DFT results

formula & system & method & remark & quadrupole coupling C_Q of ⁷¹Ga [MHz] \\
\hline
amorphous InGaZnO$_4$ & Ga atom (bonded to 4 O at 1.80 to 1.88 Å) (the 2nd highest in coupling of 3 such), defect-free quenched configuration #3 & r2SCAN with semicore states & such values missed their lab check; a learned potential made the glass & 17.9 \\